Computed values

- trigonal Ba3NbO9SrTa (space group P3m1, trigonal): r2SCAN meta-GGA energy of mixing from Ba3SrNb2O9 and Ba3SrTa2O9 in the P-3m1 structure -0.258 meV/atom